First-principles data

According to r2SCAN molecular dynamics, one impact of a neutral 14 eV Ar atom on (0001) graphite surface (θi = 60° from the normal, impact parameters b1 = 1.62 Å and b2 = 0.99 Å (both top-layer C), Ts = 0 K, depth = 0 at the topmost host atom, negative above) (remark: one trajectory, not a mean) has a lattice kinetic energy of the slab at time 1.3 fs of 0.00 eV, a lattice kinetic energy of the slab at time 9.2 fs of 0.00 eV, a lattice kinetic energy of the slab at time 17.1 fs of 0.01 eV, a lattice kinetic energy of the slab at time 25.1 fs of 0.03 eV, a lattice kinetic energy of the slab at time 33.3 fs of 0.20 eV and a lattice kinetic energy of the slab at time 42 fs of 0.81 eV. At the r2SCAN molecular dynamics level, one impact of a neutral 25 eV Ar atom on bare Mo(110) surface (perpendicular impact on a slab at 0 K, lateral offsets of 1.56 and 1.68 Å from two uppermost Mo atoms, depth positive below the highest host atom and negative above) (remark: one trajectory, not a mean) shows a lattice kinetic energy of the slab at time 1.2 fs of 0.00 eV, a lattice kinetic energy of the slab at time 7.1 fs of 0.00 eV, a lattice kinetic energy of the slab at time 13 fs of 0.00 eV, a lattice kinetic energy of the slab at time 19 fs of 0.01 eV, a lattice kinetic energy of the slab at time 25.3 fs of 0.08 eV and a lattice kinetic energy of the slab at time 32.8 fs of 1.54 eV. According to r2SCAN molecular dynamics, one impact of a neutral 15 eV He atom on bare W(100) (incident along the normal, on a line that passes 1.27 Å from W at the top and 1.01 Å from W 1.5 Å below the top, slab at 0 K, depths below the host's highest atom, negative above it) (remark: one trajectory, not a mean) has a lattice kinetic energy of the slab at time 17.3 fs of 0.37 eV, a lattice kinetic energy of the slab at time 23.8 fs of 1.10 eV, a lattice kinetic energy of the slab at time 29.1 fs of 1.05 eV, a lattice kinetic energy of the slab at time 31.6 fs of 0.99 eV, a lattice kinetic energy of the slab at time 36.7 fs of 0.84 eV and a lattice kinetic energy of the slab at time 81.7 fs of 0.35 eV. According to r2SCAN molecular dynamics, one impact of a neutral 25 eV Ar atom on (100)-oriented Si slab with a 2×1 reconstruction and every dimer atom singly terminated by Cl (incident along the normal, aimed at a point 0.1 Å from the highest Si atom, on a line that passes 0.75 Å from Cl 1.9 Å above the top and 0.10 Å from Si at the top, slab at 0 K, depths below the host's highest atom, negative above it) (remark: one trajectory, not a mean) has a lattice kinetic energy of the slab at time 1.2 fs of 0.00 eV, a lattice kinetic energy of the slab at time 7.1 fs of 0.00 eV, a lattice kinetic energy of the slab at time 13 fs of 0.02 eV, a lattice kinetic energy of the slab at time 19.3 fs of 0.61 eV, a lattice kinetic energy of the slab at time 23.8 fs of 3.60 eV and a lattice kinetic energy of the slab at time 29.6 fs of 11.07 eV.